{"formula": "1T-rhodium ditelluride", "sg": "P-3m1, no. 164", "xc": "anisotropic Eliashberg theory in r2SCAN", "Tc (anisotropic Eliashberg, r2SCAN) [K]": 4.1, "lab value": "RhTe2 (pyrite type, Pa-3): superconducting temperature 1.51 K (low-temperature modification)"}
{"formula": "disodium peroxide", "sg": "P-62m, no. 189", "xc": "r2SCAN+rVV10", "lowest optical phonon frequency ω_opt(Γ) [cm-1]": 169, "highest phonon frequency at Γ with the non-analytical term correction [cm-1]": 866}
{"formula": "TlBiF4", "sg": "P21/m", "xc": "HSE06 with spin-orbit coupling", "valley splitting at the valence band maximum (HSE06) [meV]": 0.000}
{"formula": "rhodium iridium beryllium boride RhIrBeB2", "sg": "P4/nmm, no. 129", "xc": "time-dependent LDA", "main peak position of the TDDFT energy-loss function [eV]": 27.3}
{"formula": "cinnabar (HgS)", "sg": "P3121", "xc": "r2SCAN+rVV10", "calculated band gap [eV]": 1.64, "lab value": "band gap 2.1 eV (red form)"}
{"formula": "AgHgSI", "sg": "Pmma", "xc": "r2SCAN+D4", "electron effective mass for density of states calculations [m₀]": 0.28, "closest approach in energy of the next band to the lowest conduction band in the vicinity of the CBM [eV]": 0.70, "lightest principal electron mass [m₀]": 0.25, "heaviest principal electron mass [m₀]": 0.37, "energy separation to the next conduction band at the CBM [eV]": 0.80, "hole density-of-states effective mass [m₀]": 3.71}
{"formula": "strontium rhenium phosphide SrRe2P2", "sg": "I4/mmm, no. 139", "xc": "r2SCAN", "heat of formation [eV per atom]": -0.57}
{"formula": "SnOF2", "sg": "Imma", "xc": "rev-vdW-DF2", "mean atomic volume [Å3/atom]": 14.9}
{"formula": "CsSi4(SeH)3Se7", "sg": "P1, no. 1", "xc": "DD-r2SCANH with spin-orbit coupling", "DD-r2SCANH minimum direct gap minus fundamental gap [eV]": 0.08}
{"formula": "SrIBrF", "sg": "C2/m, no. 12", "xc": "r2SCAN", "magnetic moment [Bohr magnetons per atom]": 0.00}
{"formula": "strontium beryllium silicide SrBeSi", "sg": "P6_3/mmc, no. 194", "xc": "phonons alone in r2SCAN, at 300 K", "electronic mean free path ℓ at T = 300 K calculated with r²SCAN [nm]": 11.2}
{"formula": "NH3F", "sg": "R-3m, no. 166", "xc": "HSE06", "calculated direct gap Eg^dir [eV]": 8.65}
{"formula": "ordered Hg2AsBr0.5Cl0.5", "sg": "Pmma, no. 51", "xc": "r2SCAN+D4", "minimum splitting between the top two valence bands near the VBM [eV]": 0.00, "smallest principal effective mass of holes [m₀]": 0.16, "hole effective mass in the heaviest direction [m₀]": 7.88, "splitting between the top two valence bands at the VBM [eV]": 0.18, "larger of the average electron and hole effective masses [m₀]": 0.44}
{"formula": "calcium nickel fluoride CaNiF6", "sg": "Fm-3m, no. 225", "case": "temperature: 300", "xc": "PET-OMat, anharmonic (SCPH), static frequency at 300 K (on a structure that the potential relaxed and DFT didn't)", "static frequency of the lowest Γ-point optical phonon at 300 K from SCPH with a machine-learned potential [cm-1]": -37}
{"formula": "calcium gold arsenide Ca2AuAs", "sg": "Fm-3m, no. 225", "xc": "r2SCAN", "heat of formation [eV per atom]": -1.10}
{"formula": "intermetallic YPd2Be5", "sg": "P-6m2, no. 187", "xc": "PBEsol", "mean atomic volume [Å3/atom]": 11.9}
{"formula": "intermetallic Sc2Mg3Ru", "sg": "P4/mmm, no. 123", "xc": "linear response in PBEsol", "λ": 0.22}
{"formula": "Na2Pb2Te3", "sg": "R-3m", "xc": "r2SCAN", "theoretical density [g/cm³]": 5.97, "decomposition energy (negative if stable) [meV atom⁻¹]": 39, "energy of cohesion [eV per atom]": 2.82}
{"formula": "rubidium copper titanium telluride RbCuTiTe3", "sg": "Pnna, no. 52", "xc": "r2SCANh", "heat of formation [eV per atom]": -0.85}
{"formula": "hafnium silicide Hf3Si2", "sg": "P4/mbm, no. 127", "xc": "PBEsol, Reuss's bound at 300 K", "bulk modulus in the Reuss approximation at 300 K calculated with the PBEsol functional [GPa]": 146}
{"formula": "Pb2InSbO6", "sg": "R3, no. 146", "xc": "a calculation of effective masses (r2SCAN on HSE06's structure, without spin-orbit coupling)", "smallest principal effective mass of holes [m₀]": 1.56, "hole effective mass in the heaviest direction [m₀]": 2.97, "splitting between the top two valence bands at the VBM [eV]": 0.23, "closest approach in energy of the next band to the lowest conduction band in the vicinity of the CBM [eV]": 3.99, "minimum splitting between the top two valence bands near the VBM [eV]": 0.06}
{"formula": "AuTe2Br", "sg": "Cmcm", "xc": "linear response in PBEsol", "λ": 0.10}
{"formula": "Al6PbSi4", "sg": "R-3c", "xc": "r2SCAN", "heat of formation [eV per atom]": 0.33}
{"formula": "indium tin bromide InSn2Br5", "sg": "I4/mcm, no. 140", "xc": "r2SCAN, averaged at 300 K", "mean hole effective mass mh* [m₀]": 1.18}
{"formula": "Ni3CdZn2", "sg": "P4/mmm", "xc": "r2SCAN", "heat of formation [eV per atom]": -0.14}
{"formula": "sodium thorium titanium oxide Na2ThTi3O9", "sg": "P2_1/c, no. 14", "xc": "r2SCAN", "remark": "without LO-TO splitting", "highest-frequency Γ mode without LO–TO splitting [cm-1]": 858}
{"formula": "potassium lanthanum yttrium oxide K2LaYO4", "sg": "C2/m, no. 12", "xc": "r2SCAN", "high-frequency relative permittivity": 3.41, "lowest optical phonon frequency ω_opt(Γ) [cm-1]": 98, "highest phonon frequency at Γ with the non-analytical term correction [cm-1]": 519, "lowest polar phonon frequency [cm-1]": 190, "Δn(0)": 1.39}
{"formula": "Sn(NH3)2Br2", "sg": "Fmm2, no. 42", "xc": "HSE06", "calculated band gap [eV]": 3.23}
{"formula": "LuRuCH", "sg": "Pmmm, no. 47", "xc": "r2SCAN", "magnetic moment [Bohr magnetons per atom]": 0.00}
{"formula": "Hg2Cd(TeO3)2", "sg": "R3, no. 146", "xc": "r2SCAN", "calculated direct gap Eg^dir [eV]": 1.82}
{"formula": "yttrium monotelluride", "sg": "Pm-3m, no. 221", "case": "wavelength: 532, thickness: 10", "xc": "PBEsol", "CIE 1976 a,b chroma": 3, "planar-surface αs [%]": 60, "T_vis (10 nm film) [%]": 43, "bandwidth of hyperbolic dispersion [eV]": 0.00}
{"formula": "ZrBCl", "sg": "P-3m1", "xc": "r2SCAN, for the best-conducting or the mean polarisation", "lowest plasmon energy for the electric field along the most conductive direction or averaged over directions [eV]": 21.93}